Calculated properties

1. orthorhombic Pd1 Pt1 V1 [#59]: mBEEF (remark: doubtful: it includes the strain energy of another functional's geometry) energy per atom referenced to the Pmmm atomic arrangement 1.435 meV per atom